First-principles data

Within RPBE//rev-vdW-DF2, the reaction Ru(cymene)(chd)* → Ru(chd)* + cymene* on Ru(0001) precovered with 0.6 cymene per nm² (1.59 nm² cell, chd: 1,3-cyclohexadiene, cymene: p-cymene) (remark: the barrier may be too high, as the path starts above the reactants' lowest state; the reactant is unbound in this method, so this means little) is found to have an activation barrier from the adsorbed reactant of 0.84 eV.
the polar orthorhombic Pca21 phase of HfO2 in which lanthanum replaces 6.25% of the cations, filling consecutive cation planes normal to c one at a time, and 1.56% of the oxygen atoms are removed for charge balance (zero stress, Hf30La2O63 supercell, homogeneous switching via Pbcm with O atoms crossing the cation planes) was studied in DFT-PBEsol (remark: the same calculation in r2SCAN+rVV10 missed its lab check; real films switch at far lower fields), where its intrinsic coercive field from the path's steepest slope (forward) equals 16.6 MV/cm and its intrinsic coercive field from the path's steepest slope (backward) equals 16.6 MV/cm.
Within ωB97M-V//r²SCAN+rVV10, the reaction C2H3O2* + H2 → AcOH + H* at a full inhibitor layer of acetic acid (bound by AcOH + OH* → C2H3O2* + H2O; 0.7 per nm²) on methylated a-SiO2 slab modeling SiOCH, bearing 2.8 Si-CH3 groups and 1.4 OH groups per nm² (1.45 nm² periodic slab model) (remark: r2SCAN+rVV10 missed its lab check on layers' densities and losses; one patch of a glass that a learned potential made; the slab may have a lower form) is found to have an activation barrier (from the adsorbed state) of 1.68 eV, a transition-state energy (relative to the separated reactants) of 1.59 eV, a reaction energy (from the separated reactants to the adsorbed products) of 0.56 eV, a reaction energy (from the separated reactants to the separated products) of 1.06 eV and a desorption energy of the gaseous product of 0.49 eV.
Within CCSD(T)-corrected RPA+rSE//r²SCAN+rVV10, adsorbed NH3 on Si(111):OH with every surface Si site bearing one OH (molecularly adsorbed at 0.87 per nm²) (remark: not checked against measurements; an idealized termination) is found to have an adsorption energy (negative if bound) of -0.66 eV.
Within RPBE//rev-vdW-DF2, the reaction SiI* + H* → HI* + Si* on Si-terminated hexagonal MoSi2(10-11) (remark: not checked against measurements) is found to have a reaction energy (each species adsorbed separately) of 1.27 eV.
B2 ScRu (Pm-3m) was studied in DFT-r2SCAN (remark: not checked against measurements), where its ballistic conductance per area (across the (001) plane) equals 1.03 ×10¹⁵ S/m², its ballistic conductance per area (across the (110) plane) equals 1.17 ×10¹⁵ S/m², its ballistic conductance per area (across the (111) plane) equals 1.22 ×10¹⁵ S/m² and its ballistic conductance per area (mean over all planes) equals 1.15 ×10¹⁵ S/m².
Sc-doped wurtzite GaN with Sc on 16.7% of cation sites, confined to alternate (0001) planes (zero stress, Ga40Sc8N48 supercell, homogeneous polarization switching via the layered hexagonal phase) was studied in r²SCAN+rVV10 (remark: this method missed its lab check; real films switch at far lower fields), where its intrinsic coercive field from the path's steepest slope (forward) equals 33.5 MV/cm and its intrinsic coercive field from the path's steepest slope (backward) equals 33.5 MV/cm.
An O atom (bonded to C and Hf; one of 2 alike) of intact adsorbed Hf(OMe)4 on bare Cu(111) surface (adsorbate coverage of 1.14 per nm²) was studied in r²SCAN ΔSCF on r²SCAN+rVV10 geometries (remark: not checked against measurements; the hole is probably overscreened in this small cell; a charge-transfer final state, so the main line may lie higher), where its core-level O 1s binding-energy shift (relative to O bonded to C and Hf in gaseous Hf(OMe)4, after adding the adsorbate-free surface's work function) equals -0.79 eV and its final-state (screening) part of the O 1s shift (relative to O bonded to C and Hf in gaseous Hf(OMe)4, after adding the adsorbate-free surface's work function) equals -1.70 eV.